Calculated properties

formula; space group; system; method; remark; energy of substitution [eV]
Co8 Ru1 S8; I4/mmm; S-site Te (4-fold site), 1 of 16 replaced; mBEEF; doubtful: it includes the strain energy of another functional's geometry; 1.16
In4Al2NP5; Pm; Ge substituting for P (site 4 of 5), 1 in 10; SCAN+rVV10; doubtful: it includes the strain energy of another functional's geometry; 1.67
Cu3Au-type TiPt3; -; Pt-site Sn, 1 of 24 replaced; hybrid DFT (HSE06); -; 2.40
Ag1 Au4 Cu2 Sn5; P3m1; Au-site Ga (site 2 of 4), 1 of 12 replaced; PET-OMat-S (machine-learned potential); -; 0.72